Calculated properties

We ran HSE06-D3(BJ)//r2SCAN+rVV10 with a CCSD(T) cluster correction on the reaction O-H* + O-Sn(iPr)(NMe2)2* → (O)2Sn(iPr)(NMe2)* + HNMe2 (later ligand exchange; following O-H* + Sn(iPr)(NMe2)3 → O-Sn(iPr)(NMe2)2* + HNMe2; the grafted Sn is bonded to one O of the surface) on OH-terminated amorphous SiO2 (4.1 OH nm⁻²) (computational cell spanning 1.45 nm^2) (remark: not checked against measurements; may be largely strain; one patch of a glass that a learned potential made) and found that its reaction energy (to the separated products) is 0.52 eV, its reaction energy (to the adsorbed products, before desorption) is -0.22 eV and its desorption energy of the gaseous product is 0.74 eV.
When Al(CH3)F* → Al(CH3)* + F* on the Al-terminated NiAl(100) surface is calculated with optB88-vdW//rev-vdW-DF2 (remark: this method puts whole depositions too far uphill), the reaction energy (each species adsorbed separately) is -0.40 eV.
When the reaction Si-N + H2 → Si-H + H-N of one molecule with one Si-N bond in amorphous Si4O5N2 (at one 1.73 Å bond picked as typical, with the attacked Si bonded to 2 O and 2 N, and the leaving N to 3 Si at angles of 131° and 131° to the bond) is calculated with PBE0-D3(BJ) on r2SCAN+rVV10 geometries (remark: the same calculation in r2SCAN+rVV10 missed its lab check on reaction energies; a learned potential made the glass; the attacked bond doesn't fully break), the reaction energy (from the free gas and the empty glass, negative if favourable) is 1.37 eV.
We ran optB88-vdW//rev-vdW-DF2 on the reaction HCOOH* → HCO* + OH* on Rh(111) precovered with 1.9 acac per nm² (1.57 nm² cell, acac: acetylacetonate) (remark: not checked against measurements) and found that its reaction energy (each species adsorbed separately) is -0.05 eV.